DFT results

Task: estimate the r2SCAN meta-GGA result for NbHfSc2N4 [No. 10].
Answer: unscreened intraband plasma energy 5.83 eV, lowest principal unscreened plasma frequency 5.00 eV, lowest plasmon frequency 2.62 eV, width Δ(ħω) of the transparency band above the plasmon 0.00 eV, −ε′/ε″ (633 nm) 1.7 and solar energy absorption of an opaque layer 34 %

Q: What does r2SCAN meta-GGA give for SnGaHf4C2 [No. 187]?
A: The elastic stiffness constant C11 is 295 GPa, the elastic stiffness constant C12 is 75.6 GPa, the elastic stiffness constant C13 is 83.6 GPa, the elastic stiffness constant C33 is 277 GPa and the elastic stiffness constant C44 is 106 GPa.

Task: estimate the r2SCAN meta-GGA result for Nb4ZrS8 [No. 194].
Answer: solar energy absorption of an opaque layer 61 %, light transmittance τv of a 10 nm layer 36 %, width of the photon-energy range with hyperbolic dispersion 0.00 eV and ⟨ε2^inter⟩ (800–2500 nm) 6.8

Task: estimate the r2SCAN+rVV10 result for C13H15ClN2O [No. 4].
Answer: pressure coefficient of the band gap dE_g/dP -92.6 meV/GPa, calculated dE_g/d ln V 1.25 eV, calculated V(∂Eg^dir/∂V) 1.25 eV and modulus of hydrostatic compression 13.5 GPa

Task: estimate the r2SCAN meta-GGA result for In2RhY5 [No. 55].
Answer: imaginary dielectric function ε2 (interband only) at 0.5 eV 68, imaginary dielectric function ε2 (interband only) at 0.75 eV 38, imaginary dielectric function ε2 (interband only) at 1 eV 33, imaginary dielectric function ε2 (interband only) at 1.25 eV 28, imaginary dielectric function ε2 (interband only) at 1.5 eV 21 and imaginary dielectric function ε2 (interband only) at 2 eV 16

Task: estimate the r2SCAN meta-GGA result for Ba3Ir2H12 [P-3m1].
Answer: m*_DOS (electrons) 2.4 mₑ, Nc at 300 K 9.3e+19 cm^-3, energy offset of the second conduction band from the first 0.69 eV, mh* 18 mₑ, hole DOS mass mdh 30 mₑ and 300 K effective density of valence-band states NV 4.1e+21 cm^-3

Q: What does r2SCAN+rVV10 give for iodine pentachloride (ICl5) [No. 6]?
A: The formation energy per atom is -0.20 eV per atom.

Task: estimate the r2SCAN meta-GGA result for Pd14AgAl [Amm2].
Answer: Pd–Al nearest-neighbor distance 2.72 Å, distance between nearest palladium atoms 2.73 Å and Pd–Ag nearest-neighbor distance 2.74 Å

Q: What does r2SCAN+rVV10 give for Hg3AsSe4Br [No. 186]?
A: The average net Bader charge per Hg atom is 0.46 e, the average net Bader charge per As atom is 0.55 e, the average net Bader charge per Se atom is -0.34 e and the average net Bader charge per Br atom is -0.58 e.

Task: estimate the r2SCAN meta-GGA result for RhFeMnSi [No. 216].
Answer: imaginary dielectric function ε2 (interband only) at 3 eV 17 and imaginary dielectric function ε2 (interband only) at 5 eV 11

Task: estimate the r2SCAN meta-GGA result for AuAg2Mg [No. 123].
Answer: reflectance at 450 nm 84 %, reflectance at 550 nm 88 %, reflectance at 633 nm 85 % and reflectance at 650 nm 84 %

Task: estimate the r2SCAN meta-GGA result for PdNiTi2Ge2 [No. 6].
Answer: effective mass of electrons at an angle of 16° to the normal of the (100) plane 0.83 mₑ, effective mass of electrons along the crystallographic b axis 1.3 mₑ and conduction-band effective mass at 16° from the c axis 1.4 mₑ

Q: What does r2SCAN meta-GGA give for BaInSn3 [Cmcm]?
A: The real part of the dielectric function at 633 nm is 0.95 and the optical dielectric constant (imaginary part, 633 nm) is 24.

Task: estimate the r2SCAN meta-GGA result for Ti6ScGe4 [No. 166].
Answer: unscreened plasma frequency 2.82 eV, root mean square (RMS) electron velocity on the Fermi surface 2.70 ×10⁵ m/s, figure of merit ρ0λ 17.8 ×10⁻¹⁶ Ω m², smallest principal plasma frequency 1.88 eV, maximum Drude plasma frequency 3.19 eV and ρλ product along the best axis 14.1 ×10⁻¹⁶ Ω m²

Q: What does r2SCAN meta-GGA give for Dy2Mo3O10(SeO3)2·H2O [No. 11]?
A: The formation energy per atom is -2.10 eV per atom.

Q: What does r2SCAN+rVV10 give for SnY3Se2 [No. 71]?
A: The average net Bader charge per Y atom is 1.71 e, the average net Bader charge per Sn atom is -2.01 e and the average net Bader charge per Se atom is -1.57 e.

Q: What does r2SCAN+rVV10 give for BeAgCsCl4 [No. 11]?
A: The conduction-band effective mass is 0.55 mₑ.

Q: What does r2SCAN meta-GGA give for AlRuHf [No. 189]?
A: The average volume per atom is 16.6 Å^3/atom.

Q: What does r2SCAN meta-GGA give for CuMnHf2 [No. 123]?
A: The real part of the dielectric function at 633 nm is 1.1 and the optical dielectric constant (imaginary part, 633 nm) is 14.

Task: estimate the r2SCAN meta-GGA result for SnAu6Ag2 [No. 12].
Answer: real part of the dielectric function at 633 nm -19 and optical dielectric constant (imaginary part, 633 nm) 14

Task: estimate the r2SCAN meta-GGA result for Pt4RuTa5 [No. 123].
Answer: imaginary dielectric function ε2 (interband only) at 3 eV 14 and imaginary dielectric function ε2 (interband only) at 5 eV 12

Q: What does r2SCAN meta-GGA give for IrRuLuBa3O9 [No. 186]?
A: The mean atoms-in-molecules (AIM) basin volume for Ba is 22.4 Å³, the mean atoms-in-molecules (AIM) basin volume for Lu is 11.2 Å³, the mean atoms-in-molecules (AIM) basin volume for Ru is 9.7 Å³, the mean atoms-in-molecules (AIM) basin volume for Ir is 11.5 Å³ and the mean atoms-in-molecules (AIM) basin volume for O is 12.7 Å³.

Q: What does r2SCAN+U shifted to the HSE06 gap give for CeTlBr4 [No. 15]?
A: The refractive index extrapolated to infinite wavelength is 1.80, the electronic contribution to the dielectric constant is 3.23, the refractive index at 589 nm is 1.83, the optical anisotropy Δn in the long-wavelength limit is 0.037, the birefringence at a wavelength of 589 nm is 0.040 and the reciprocal dispersive power is 36.

Task: estimate the r2SCAN+U result for SrMgMnP2O8 [No. 2].
Answer: elastic stiffness constant C11 160 GPa, elastic stiffness constant C12 71.2 GPa, elastic stiffness constant C13 54.1 GPa, elastic stiffness constant C22 82.0 GPa, elastic stiffness constant C23 71.3 GPa and elastic stiffness constant C33 140 GPa